We ran DD-PBE0 on HSE06 geometries on O-site Cl next to Zr-site La in monoclinic ZrO2 in P21/c (charge -1, spin 1/2, on the O site with 3 Zr at a mean 2.09 Å, about C1 symmetry, nucleus: Zr with 7 O at 2.06 to 2.30 Å, 3.09 Å from the atom with the most spin) (remark: hardly checked against measurements for such a metal; the orbital term is left out, and may be large; the isotropic part lacks core polarization) and found that its anisotropic component (A∥ − A_iso)/2 of the ⁹¹Zr hyperfine tensor is -7.11 MHz.